DFT results

Within PET-OMat-S (machine-learned potential), Ba₂TiMnSe₆ (space group P-3m1) is found to have an elastic constant C11 of 65.14 GPa, an elastic constant C12 of 31.05 GPa, an elastic constant C13 of 17.44 GPa, an elastic constant C33 of 64.13 GPa and an elastic constant C44 of -1.51 GPa.

Within SCAN+rVV10, a neutral C interstitial in Pt9Zn2Sn (space group P4/mmm) (24-atom cell) is found to have a density of states within about 0.4 eV of the Fermi level of 0.461 states/eV per atom.

Within Hartree-Fock, a neutral vacant Cd site (Va_Cd) in CuCdAlS₃ (space group Cm) (supercell size: 36 atoms) (remark: doubtful) is found to have a net spin moment of the cell of 2 μB.

Hf₂ZrRu₃Ge₂Si (space group Amm2) was studied in r2SCAN, where its formation energy equals -0.91 eV/atom.

A (100) film of Ta₃Mo (thickness ≈ 9 Å, indexed as {110} in the underlying cubic cell, W substituted for the outermost Mo) was studied in HSE06, where its work function equals 4.92 eV.

Within optPBE-vdW, a neutral S vacancy (next to 2 Sn and 1 W) in a sheet of TaW2SnS8 (36-atom cell) is found to have a density of states within about 0.4 eV of the Fermi level of 0.238 states/eV per atom.

The (110) surface of Lu2Zr2O7 (space group C2/m) (10.9 Å film) was studied in r²SCAN+rVV10 (remark: doubtful: it includes the strain energy of another functional's geometry), where its surface energy equals 1.46 J/m2.

BaSrGeAs₂ (space group P2₁) was studied in HSE06, where its median energy of the optical transitions equals 3.621 eV.